First-principles data

| Compound | Symmetry | System | Functional | Remark | Result |
|---|---|---|---|---|---|
| tetragonal Cu6PtGa | P4/mmm | -3% biaxial strain parallel to (110) | DFT (PBE) | - | volume 13 Å³/atom |
| rhombohedral Pb3CdTe4 | R-3m | - | DFT (PBE) | - | calculated smallest direct gap 0.744 eV |
| monoclinic ordered CdS0.5Se0.5 | Cm | Cm-ordered, unlike-pair fraction 56% | Stillinger-Weber (force field) | - | energy relative to the Cm order with 44% unlike pairs -1.177 meV/atom |
| trigonal TiSi2C2Sn | P3m1 | - | DFT (PBE) | doubtful: it includes the strain energy of another functional's geometry | energy of formation 0.1 eV/atom |